Q: What does r²SCAN+rVV10 give for a short-circuited Ir(111)/wurtzite Al0.67Sc0.33N(0001)/Ir(111) capacitor (8 cation planes thick, ordered alloy with zigzag chains of the rarer cation, fcc Ir strained to fit the film, abrupt single-domain model, polarized from bottom to top, with one N vacancy in the outermost layer at the bottom interface, one per 55 Å², neutral cell, planes counted from the interface that the polarization points away from) (remark: not checked against measurements)?
A: The energy shift of the bands in cation layer 1 upon defect formation (E_F set to zero) is -0.29 eV, the energy shift of the bands in cation layer 2 upon defect formation (E_F set to zero) is -0.11 eV, the energy shift of the bands in cation layer 3 upon defect formation (E_F set to zero) is -0.04 eV, the energy shift of the bands in cation layer 4 upon defect formation (E_F set to zero) is -0.03 eV, the energy shift of the bands in cation layer 5 upon defect formation (E_F set to zero) is -0.04 eV and the energy shift of the bands in cation layer 6 upon defect formation (E_F set to zero) is -0.03 eV.

Task: estimate the r²SCAN+rVV10 result for a short-circuited Pt(111)/wurtzite Al0.67Sc0.33N(0001)/Pt(111) capacitor (8 cation planes thick, ordered alloy with zigzag chains of the rarer cation, fcc Pt strained to fit the film, abrupt single-domain model, polarized from bottom to top, with one added H atom in the bottom electrode, one per 55 Å², neutral cell, planes counted from the interface that the polarization points away from) (remark: not checked against measurements).
Answer: energy shift of the bands in cation layer 1 upon defect formation (E_F set to zero) 0.01 eV, energy shift of the bands in cation layer 2 upon defect formation (E_F set to zero) 0.03 eV, energy shift of the bands in cation layer 3 upon defect formation (E_F set to zero) 0.03 eV, energy shift of the bands in cation layer 4 upon defect formation (E_F set to zero) 0.02 eV, energy shift of the bands in cation layer 5 upon defect formation (E_F set to zero) 0.02 eV and energy shift of the bands in cation layer 6 upon defect formation (E_F set to zero) 0.01 eV